Task: estimate the DFT (PBE) result for TaFeAs4 (Cm, #8).
Answer: formation energy from the elements -0.2 eV per atom

Q: What does r2SCAN+D4 give for LiSbS2 (Pnma, #62)?
A: The formation energy from the elements is -0.8 eV per atom.

Task: estimate the r2SCAN+D4 result for HgBr2 (Pnma, #62).
Answer: formation energy from the elements -0.5 eV per atom
In experiments on HgBr2 (Cmc21), the formation enthalpy is -40.7 kcal/mol (298 K).

Task: estimate the r2SCAN+U result for MgTiF6 (R-3).
Answer: formation energy from the elements -3.7 eV per atom